Formula & Symmetry & Case & Functional & Result \\
\hline
AgBO2 & C2/c & - & rev-vdW-DF2 & hole effective mass (harmonic mean over directions) 1.844 m₀; VRH shear modulus G 24.61 GPa; Hill Young's modulus E_H 67.11 GPa; Poisson's ratio from the Hill-averaged bulk and shear moduli 0.364; polycrystalline longitudinal elastic wave velocity v_l 4.748 km/s; polycrystalline transverse sound velocity 2.198 km/s \\
Mg₂Zn₃SSe₄ & R3m, No. 160 & - & EV93 & hole effective mass (harmonic mean over directions) 0.480 m₀ \\
GeI₂ & P6₃mc, No. 186 & freestanding sheet, 1L nanosheet & r²SCAN+rVV10 & hole effective mass (harmonic mean over directions) 0.787 m₀ \\
InGaSTe & R3m, No. 160 & - & r²SCAN+D3(BJ)-ATM+SOC & hole effective mass (harmonic mean over directions) 0.304 m₀ \\